Within DFT (r2SCAN), Cs3Au2I (P4/mmm) is found to have a volume of 42.5 Å³/atom.
InGa3Te3Se (P3m1) was studied in rVV10, where its volume equals 31.5 Å³/atom.
Within OFR2, TiGaSb (P4/nmm) is found to have a volume of 18.8 Å³/atom.
Cs3TaSe2Po2 (Fmm2) was studied in DFT (PBEsol), where its volume equals 44.7 Å³/atom.
Within SevenNet-l3i5 (machine-learned potential), SnFe3Ge2 (P6/mmm) is found to have a volume of 15.4 Å³/atom.
Within DFT (PBEsol), Pb2Sn4Se5Te (P3m1) is found to have a volume of 27.7 Å³/atom.
Within PBEsol+D3, Al2SeS (R3m) is found to have a volume of 22.6 Å³/atom.
Within hybrid DFT (HSE06), HgIn4Sb4S (R3m) is found to have a volume of 33.5 Å³/atom.
SrPt2ZnGa (I-4m2) was studied in PET-OMAD-S (machine-learned potential), where its volume equals 19.5 Å³/atom.
In5P2Bi3 (I-4m2) was studied in MACE-MPA-0 (machine-learned potential), where its volume equals 34.1 Å³/atom.
YRh2GeAs (I4mm) was studied in DFT (PBEsol), where its volume equals 17.0 Å³/atom.
BaSr3Ni4Si4 (I4mm) (+1.5% biaxial strain in the (100) plane) was studied in PET-OMAD-S (machine-learned potential), where its volume equals 24.7 Å³/atom.